Calculated properties

When Mn at the coincidence-site interface formed by Mo(110) and wurtzite-type AlN(000-1) with N termination (substituting on the most compressed Mo site, one solute atom per 0.84 nm², matched at 6:5 surface cells, rotated by 19.5°, AlN strained by 1.4% and -0.6%) is calculated with r²SCAN (remark: not checked against measurements; an idealized interface, with no sites tried inside the AlN), the segregation energy from a substitutional site in bulk Mo (negative if bound) is -0.49 eV.

We ran r²SCAN on lithium at the Σ5 (210)[001] symmetric tilt grain boundary in bcc molybdenum (one solute atom per 0.89 nm²) (remark: this method missed its lab check) and found that its segregation energy from a substitutional site in bulk Mo (negative if bound) (most stable site) is -0.56 eV.

When Cu at the coincidence interface of Mo(110) with two sheets of graphene (one solute atom per 1.12 nm², matched at 16:22 surface cells, rotated by 6.2°, graphene strained by -0.1% and -2.6%) is calculated with r2SCAN+rVV10 (remark: not checked against measurements; an idealized interface, with no sites tried inside the graphene), the segregation energy from a substitutional site in bulk Mo (negative if bound) (most stable site) is -1.00 eV.

We ran RPBE on Pt at the coincidence interface of Mo(110) with bcc Ta(110) (one solute atom per 0.63 nm², matched at 9:8 surface cells, rotated by 19.5°, Ta strained by 1.1% and 1.1%) (remark: not checked against measurements; an idealized interface, with no sites tried inside the Ta; an atom of the conductor has entered the other material) and found that its segregation energy from a substitutional site in bulk Mo (negative if bound) (most stable site) is -1.32 eV.